DFT results

With RPA@PBEsol//r2SCAN+rVV10, we obtain for H2S on OH/H-terminated Ge(100)-(2×1), one of each per dimer, with the OH groups all on one side of the dimer row (non-dissociative adsorption, θ = 0.78 nm⁻²) (remark: not checked against measurements) an E_ads (negative for stable adsorption) of -0.33 eV.